PBEsol on HSE06 geometries predicts that a Mo dopant on an Al site (Mo_Al) in AlN (charge +2, spin 1/2, about Cs symmetry, nucleus: N with 1 Mo at 1.91 Å and 3 Al at 1.94 to 1.97 Å, 1.91 Å from the atom with the most spin, mean of 2 alike) has an a_iso(¹⁴N) of -1.68 MHz, a dipolar hyperfine coupling T of ¹⁴N (A∥ = A_iso + 2T) of 2.79 MHz, an e²Qq/h (¹⁴N) of -0.66 MHz and a net unpaired spin inside the atomic Voronoi polyhedron of 0.053 electrons.
PBEsol on HSE06 geometries gives a Be–vacancy defect pair (Be_Ga–V_N) in GaN (charge +1, spin 1/2, about C3v symmetry, nucleus: N with 4 Ga at 1.90 to 1.98 Å, 1.9 Å from the atom with the most spin, mean of 6 alike) (remark: this charge is never the stable one) an a_iso(¹⁴N) of 4.46 MHz, a dipolar hyperfine coupling T of ¹⁴N (A∥ = A_iso + 2T) of 1.23 MHz, an e²Qq/h (¹⁴N) of 0.59 MHz and a net unpaired spin inside the atomic Voronoi polyhedron of 0.025 electrons.